DFT results

With r2SCAN on HSE06 geometries, we obtain for cobalt on a lattice site in diamond-cubic Ge (Fd-3m, cubic) (at the measured lattice, charge 0, spin 1/2, about C3v symmetry, nucleus: Ge with 4 Ge at 2.45 to 2.47 Å, 3.97 Å from the atom with the most spin, mean of 6 alike) (remark: may be spin-contaminated; the isotropic part lacks core polarization) an isotropic component of the germanium-73 hyperfine tensor of -1.72 MHz and a ⁷³Ge dipolar hyperfine constant T (A∥ = a_iso + 2T) of 0.92 MHz.